AgSnBi (F-43m) / PET-OMAD-S (machine-learned potential) / stiffness matrix element C11: 71.41 GPa / stiffness matrix element C12: 48.21 GPa / stiffness matrix element C44: -4.74 GPa
Ag2 Rb2 Se2 Te2 Zr1 (C2, monoclinic), neutral Se interstitial, 36-atom supercell, referenced to the pure elements / DFT (LDA) (remark: doubtful: it includes the strain energy of another functional's geometry) / formation energy E_f: 0.1 eV
ordered Mo0.5W0.5Ru2Ni2 (Amm2, orthorhombic) / optB88-vdW / density of electronic states g(E) within roughly 0.4 eV on either side of the Fermi level: 1.300 states/eV per atom / MoRu2Ni2–WRu2Ni2 mixing energy (I4mm endmembers as reference): -1.077 meV per atom
Cu2 Mg1 Sc1 (Fm-3m, cubic), (110) facet, film 4.5 angstroms in thickness / optB88-vdW / density of electronic states g(E) within roughly 0.2 eV on either side of the Fermi level: 0.989 states/eV per atom
Ca2PbBr6 (C2/m), sheet, 1 layer / rVV10 / E_form: -1.9 eV atom⁻¹
Ca3SnPb2Hg3O6Cl6 (Cm) / HLE16 (remark: doubtful) / reciprocal of the direction-averaged inverse hole effective mass: 1.786 mₑ
Co1 Hf1 Si1 (Pnma, orthorhombic), (001) facet, film 7.0 angstroms in thickness / DFT-PBEsol / electron work function: 3.8 eV
Cl6 Cs1 Mg1 Tl1 (P312, trigonal), (11-20) facet, film 13.3 angstroms in thickness / HISS+SOC / calculated band-gap energy: 3.8 eV